According to r2SCAN, Sc2CuIn (space group P4/mmm, #123) (at 1 GPa) has a density of states within about 0.2 eV of the Fermi level of 0.656 states/eV per atom and a mean Fermi velocity of 3.746 10⁵ m/s.
At the LDA level, BaIn2 (space group Imma, #74) (-1.5% biaxial strain in the (001) plane) shows a density of states within about 0.2 eV of the Fermi level of 0.280 states/eV per atom.
At the WC level, Sc2CoIn (space group P4/mmm) (-0.5% biaxial strain in the (100) plane) shows a density of states within about 0.2 eV of the Fermi level of 0.478 states/eV per atom, a mean Fermi velocity of 4.300 10⁵ m/s, a spin polarisation near the Fermi level of 16.50 % and a largest spin moment on one atom of 0.944 μB.
According to r²SCAN+rVV10, titanium tritelluride (space group P2_1/m, #11) (at 8 GPa) has a density of states within about 0.2 eV of the Fermi level of 0.344 states/eV per atom.
According to PBEsol, Pt2Pd3 (space group I4/mmm, #139) (+1% biaxial strain in the (110) plane) has a density of states within about 0.2 eV of the Fermi level of 1.915 states/eV per atom, an energy relative to the unstrained cell of 1.729 meV/atom and a mean in-plane stress, positive in tension of 1.813 GPa.
According to LDA, TiVP (space group P-62m) has a density of states within about 0.2 eV of the Fermi level of 1.253 states/eV per atom.
At the TM level, AuAsTe (space group Cm, #8) shows a density of states within about 0.2 eV of the Fermi level of 0.334 states/eV per atom.
According to HSE06, Ta2Se3 (space group P2_1/m, #11) (+1.2% biaxial strain in the (100) plane) has a density of states within about 0.2 eV of the Fermi level of 0.286 states/eV per atom, an energy relative to the unstrained cell of 2.604 meV/atom and a mean in-plane stress, positive in tension of 1.684 GPa.
At the LDA level, Mn2B2Si (space group Cmmm, #65) shows a density of states within about 0.2 eV of the Fermi level of 0.495 states/eV per atom.
According to r2SCAN, SrMn2Sb2 (space group P-3m1, #164) (remark: not the ground state; doubtful: it relaxed to a cell whose proportions differ from the given one's by over 8%) has a density of states within about 0.2 eV of the Fermi level of 0.247 states/eV per atom, a spin polarisation near the Fermi level of -59.27 % and a largest spin moment on one atom of 4.406 μB.
At the LDA level, Fe2CoZn (space group P4mm, #99) shows a density of states within about 0.2 eV of the Fermi level of 0.883 states/eV per atom, a mean Fermi velocity of 2.181 10⁵ m/s, a spin polarisation near the Fermi level of -59.76 % and a largest spin moment on one atom of 2.554 μB.
At the WC level, ZrCu2Pb2 (space group I4/mmm, #139) (on the lattice of ZrCu2Ge2) shows a density of states within about 0.2 eV of the Fermi level of 0.361 states/eV per atom.
According to LAK, PdNi2Ga (space group P4/mmm, #123) has a density of states within about 0.2 eV of the Fermi level of 0.487 states/eV per atom, a mean Fermi velocity of 3.439 10⁵ m/s, a spin polarisation near the Fermi level of -55.57 % and a largest spin moment on one atom of 0.567 μB.
At the LDA level, Zr2VC3 (space group Immm, #71) (on the lattice of Zr2TiC3) shows a density of states within about 0.2 eV of the Fermi level of 0.402 states/eV per atom.
According to HSE06, ZrAuGe2 (space group P4/nmm, #129) (on the lattice of ZrCuGe2) (remark: doubtful: the k-mesh, or the interpolation on it, may be too coarse) has a density of states within about 0.2 eV of the Fermi level of 0.385 states/eV per atom.
According to PBEsol, BaRu2BGe2 (space group P4/mmm, #123) has a density of states within about 0.2 eV of the Fermi level of 0.343 states/eV per atom, a shear modulus (Hill average) of 71.48 GPa, a Young's modulus (Hill average) of 172.4 GPa, an elastic constant C11 of 309.3 GPa, an elastic constant C12 of 78.18 GPa and an elastic constant C13 of 47.16 GPa.
At the PBEsol level, Rh3Ni (space group P-6m2) (remark: not the ground state; doubtful) shows a density of states within about 0.2 eV of the Fermi level of 1.831 states/eV per atom, a mean Fermi velocity of 2.797 10⁵ m/s, a shear modulus (Hill average) of 105.7 GPa, a Young's modulus (Hill average) of 281.2 GPa, an elastic constant C11 of 446.8 GPa and an elastic constant C12 of 187.8 GPa.
At the LDA level, VRuPtAu (space group Pmmm) shows a density of states within about 0.2 eV of the Fermi level of 1.060 states/eV per atom, a mean Fermi velocity of 2.531 10⁵ m/s, a spin polarisation near the Fermi level of 45.55 % and a largest spin moment on one atom of 0.703 μB.
According to r²SCAN+rVV10, VFeRhPt (space group Pmmm) (+1% uniaxial strain along [001], other dimensions held) (remark: doubtful) has a density of states within about 0.2 eV of the Fermi level of 0.510 states/eV per atom, a mean Fermi velocity of 3.896 10⁵ m/s, a spin polarisation near the Fermi level of -75.54 % and a largest spin moment on one atom of 3.171 μB.
At the LAK level, ordered Sn0.3Si0.7 (space group I-4m2, #119) (at 1.5 GPa) shows a density of states within about 0.2 eV of the Fermi level of 0.089 states/eV per atom.
According to AM05, PtPd2 (space group Cmcm, #63) (-4.5% uniaxial strain along [001]) has a density of states within about 0.2 eV of the Fermi level of 1.860 states/eV per atom.
According to HSE06, VCo2Zn (space group P4/mmm, #123) (+1.5% shear strain between [110] and [001]) has a density of states within about 0.2 eV of the Fermi level of 0.579 states/eV per atom, a mean Fermi velocity of 2.941 10⁵ m/s, an energy relative to the unstrained cell of 0.671 meV/atom and a shear stress of 1.266 GPa.
At the TPSS level, GaBAsSb (space group Pmm2, #25) shows a density of states within about 0.2 eV of the Fermi level of 0.044 states/eV per atom.
According to HSE06, WRuCo2 (space group I-4m2, #119) has a density of states within about 0.2 eV of the Fermi level of 0.323 states/eV per atom, a spin polarisation near the Fermi level of -22.54 % and a largest spin moment on one atom of 2.061 μB.